DFT results

DFT (LDA) gives Ba/Ta co-substituted Pca2₁ Hf$_{0.5}$Zr$_{0.5}$O$_2$ (Ba on 3.12% of cation sites, Ta on 6.25% of cation sites) (stress-free, one quasi-random Zr15Hf14Ta2BaO64 cell) (remark: not checked against measurements) a cell length a of 5.214 Å, a lattice parameter b of 5.014 Å and a unit-cell parameter c of 5.032 Å.
hybrid DFT (HSE06) gives Ga/Gd co-substituted wurtzite AlN with cation-site fractions of 4.17% Ga and 4.17% Gd (stress-free, one quasi-random Al44Ga2Gd2N48 cell) (remark: not checked against measurements) a cell length a of 3.140 Å and a unit-cell parameter c of 5.014 Å.
DFT (PBEsol) predicts that sphalerite-structure GaN:Cr (8.33 at.% of cations) (stress-free, one quasi-random Ga44Cr4N48 cell) (remark: not checked against measurements) has a cell length a of 4.498 Å.
DFT (r2SCAN) predicts that ZB AlN containing 16.7% beryllium and 16.7% tin (cation basis) (stress-free, one quasi-random Al32Be8Sn8N48 cell) (remark: not checked against measurements) has a cell length a of 4.406 Å.
DFT (LDA) gives ZB AlN containing 16.7% boron and 16.7% gadolinium (cation basis) (stress-free, one quasi-random Al32B8Gd8N48 cell) (remark: not checked against measurements) a cell length a of 4.391 Å.
r2SCAN+rVV10 predicts that a rock-salt MgO supercell with 2 of its 16 Mg atoms replaced by Cd (one quasi-random cell, stress-free, space group Fmmm, pseudocubic axes a ≤ b ≤ c) (remark: not checked against measurements) has an a-axis length of 4.268 Å, a b of 4.268 Å, a c-axis length of 4.269 Å, a unit-cell volume per formula unit (V/Z) of 19.44 Å³ and a maximum lattice angle deviation from 90° of 0.2 degrees.
DFT (PBEsol) gives ZB Al$_{0.75}$Sc$_{0.25}$N containing 4.17% zinc and 4.17% silicon (cation basis) (stress-free, one quasi-random Al32Sc12Si2Zn2N48 cell) (remark: not checked against measurements) a cell length a of 4.492 Å.
r2SCAN+rVV10 gives rocksalt-structured ZnO with 25% of its cation sites taken by Li and 25% by Ga (stress-free, one quasi-random Zn24Li12Ga12O48 cell) (remark: not checked against measurements) a cell length a of 4.193 Å.